Compound & System & Theory & Remark & Impurity segregation energy with respect to a substitutional lattice site in bulk WSi2 (negative if bound) [eV] \\
\hline
substitutional Ni on Si sites at the (114)[1-10] symmetric tilt grain boundary of C11b-WSi2 & solute on the Si site 1.7 Å away from the interface plane, boundary area of 0.82 nm² per solute atom & r2SCAN & not checked against measurements & -1.16 \\